First-principles data

crystal & symmetry & theory & total magnetic moment per atom [Bohr magnetons per atom] \\
\hline
NiMgO₂ & R3̄m & r2SCAN+U & 0.00 \\
KGdS2 & R-3m & r2SCAN+rVV10 & 0.00 \\
TaVO4 & P2/c & r2SCAN+U & 0.00 \\
IrInO₄ & P2₁/c & DFT (r2SCAN) & 0.00 \\
magnesium chromite & Fd3̄m & r2SCAN+U & 0.00 \\
Sr4FePtO8 & Cmmm & r2SCAN+U & 0.35 \\
VNaSe₂ & R3̄m & DFT (r2SCAN) & 0.50 \\
MgV3O6 & P1 & r2SCAN+U & 0.50 \\
MnPtTeO6 & P-31c & r2SCAN+U & 0.00 \\
CrBiAsO₆ & C2 & r2SCAN+U & 0.00 \\
Mg2MnF6 & P-31m & r2SCAN+U & 0.00 \\
CeBaI₄ & C2/c & r2SCAN+U & 0.00 \\
CoSc₃C₄ & Immm & DFT (r2SCAN) & 0.00 \\
CaCo₃P₄O₁₄ & P2₁/c & r2SCAN+U & 0.00 \\
LaO₃ & Cmcm & DFT (r2SCAN) & 0.00 \\
Mo₂CrSe₂S₄ & R3m & r2SCAN+rVV10 & 0.00 \\
CeNiC2 & Amm2 & DFT (r2SCAN) & 0.00 \\
FePdSbO6 & P-31c & r2SCAN+U & 0.00 \\
ZnF3 & R-3c & DFT (r2SCAN) & 0.25 \\
Os₂EuP₂ & I4/mmm & DFT (r2SCAN) & 1.37 \\
Ni₃Ba₂F₁₀ & C2/m & r2SCAN+U & 0.00 \\
Pd(BF4)F & P4/n & DFT (r2SCAN) & 0.00 \\
Yb₂O₂CN₂ & P3̄m1 & DFT (r2SCAN) & 0.29 \\
SnMn₂MgO₆ & R3 & r2SCAN+U & 0.80 \\
NiAuF6 & R-3 & r2SCAN+U & 0.12 \\
stranskiite (CuZn₂As₂O₈) & - & DFT (r2SCAN) & 0.00 \\
dwornikite (NiSO₄·H₂O) & - & r2SCAN+U & 0.00 \\
Ru₂NaRb₃O₈ & P3̄m1 & DFT (r2SCAN) & 0.00 \\
Mn₃GeO₆ & R3 & r2SCAN+U & 0.30 \\
NiS₂F₂ & P1̄ & r2SCAN+rVV10 & 0.00 \\
rock-salt CrN & Fm-3m & DFT (r2SCAN) & 0.00 \\
plutonium ditelluride & P4/nmm & r2SCAN+rVV10 & 1.71 \\